Compound	Case	Method	Remark	Result
4H-carborundum	vacancy–S defect pair (Va_Si–S_C), 4H polytype, charge +1, spin 3/2, on the hexagonal site of Si and the quasi-cubic site of C, about Cs symmetry, nucleus: Si with 4 C at 1.84 to 1.89 Å, 1.84 Å from the atom with the most spin	r2SCAN on HSE06 geometries	a state with opposed spins is lower; the ground state is unsure	spin density integrated over the atom's Voronoi cell 0.006 electrons
a-In–Ga–Zn–O with cation ratio In:Ga:Zn = 1:4:1	O atom (bonded to 1 In, 2 Ga and 1 Zn; 3.74 Å from the defect) at an O vacancy holding one H (charge -1; as H on metal; the missing O was bonded to 1 In, 1 Ga and 1 Zn; nearest metals Zn at 2.2 Å, Ga at 2.2 Å, In at 2.5 Å, Ga at 2.8 Å and Zn at 3.1 Å)	LAK on r2SCAN geometries	such values missed their lab check; a learned potential made the glass; it may ionize in a larger cell; metals trap two of the electrons, and in HSE06 such forms are almost never as stable as charge +1	NQCC C_Q for ¹⁷O 3.03 MHz